According to HSE06 (partly with r2SCAN force constants) + T-matrix and Boltzmann transport, the point defect La(In) in Ga1 In1 O4 Zn1 [R3m, No. 160] (chemically ordered cell with 1 × 10²⁰ neutral defects per cm³, at 300 K within the relaxation time approximation) (remark: the same calculation in r2SCAN missed its lab check; the real, disordered material conducts heat much less well) has a phonon mean free path (below which 50% of the heat is carried) of 160 nm.